Calculations on Cu3InO6 (Cmmm) with r2SCAN+U yield an elastic shear modulus of 74 GPa and a Young's modulus of elasticity of 197 GPa.

Calculations on Y3Te4 (Pm-3m) with r2SCAN+rVV10 yield an elastic shear modulus of 33 GPa and a Young's modulus of elasticity of 84 GPa.

Calculations on Tl2VO3 (P2_1/m) with r2SCAN+U yield an elastic shear modulus of 14 GPa and a Young's modulus of elasticity of 37 GPa.

With r2SCAN+rVV10, we obtain for KPbBi (Pnma) an elastic shear modulus of 3 GPa and a Young's modulus of elasticity of 10 GPa.

Calculations on Rb2SnCl2F2 (Pnma) with r2SCAN+rVV10 yield an elastic shear modulus of 8 GPa and a Young's modulus of elasticity of 22 GPa.

Calculations on zinc diarsenide (ZnAs2) (P4_12_12) with r2SCAN+rVV10 yield an elastic shear modulus of 36 GPa and a Young's modulus of elasticity of 90 GPa.

Calculations on Sr3WO6 (I41/a) with r2SCAN+U yield an elastic shear modulus of 52 GPa and a Young's modulus of elasticity of 134 GPa.

With r2SCAN+rVV10, we obtain for NbNi4P16 (C2/c) an elastic shear modulus of 90 GPa and a Young's modulus of elasticity of 222 GPa.

With r2SCAN+U, we obtain for La3YCr4O16 (P-4) an elastic shear modulus of 48 GPa and a Young's modulus of elasticity of 130 GPa.

With r2SCAN, we obtain for Li5TaO5 (C2/m) an elastic shear modulus of 75 GPa and a Young's modulus of elasticity of 184 GPa.

With r2SCAN+rVV10, we obtain for LiHfRhSn (F-43m) an elastic shear modulus of 77 GPa and a Young's modulus of elasticity of 197 GPa.

Calculations on TlLa2TaMo2O12 (P-1) with r2SCAN yield an elastic shear modulus of 25 GPa and a Young's modulus of elasticity of 64 GPa.

Calculations on Rb11Bi5O12 (Cm) with r2SCAN+rVV10 yield an elastic shear modulus of 14 GPa and a Young's modulus of elasticity of 35 GPa.

Calculations on spinel MnTi2O4 with r2SCAN yield an elastic shear modulus of 46 GPa and a Young's modulus of elasticity of 128 GPa.

With r2SCAN+rVV10, we obtain for GeSiS4 (I-4) an elastic shear modulus of 20 GPa and a Young's modulus of elasticity of 49 GPa.

With r2SCAN+rVV10, we obtain for MgGaF3 (R3m) an elastic shear modulus of 39 GPa and a Young's modulus of elasticity of 99 GPa.